Computed values

intermediate in the aqueous cleavage of the Hf-N bond of HfF3-NH2 (a cluster model of the oxidised surface of a nitride of Hf) by HF with H3O⁺, 3 further explicit waters, etchant at 1 mol/L, its parts already together, a path on which the metal first binds the new group; at this point: with the bond whole and a new group other than water on the metal by B3LYP-D4/C-PCM -> length of the Hf–N bond to the leaving group 2.347 Å, new Hf–O bond length 2.228 Å, ∠(new ligand–central atom–leaving group) 87 degrees
the gas-phase reaction Hf(N(CH3)2)4 + Si(NH2)4 → Hf(N(CH3)2)3(NH2) + Si(NH2)3(N(CH3)2), second reactant: a molecular model of an amino group; surface modeled: silicon nitride by ωB97X-D3(BJ) -> length of the newly formed Hf–N bond in the first product 2.07 Å, Mayer bond order between the newly bonded Hf and N atoms in the first product 1.08, Hf Hirshfeld charge (first product) 0.71 e, length of the newly formed Si–N bond in the second product 1.72 Å, Mayer bond index for the Si-N bond formed in the second product 1.11, Hirshfeld atomic charge of Si in the second reaction product 0.47 e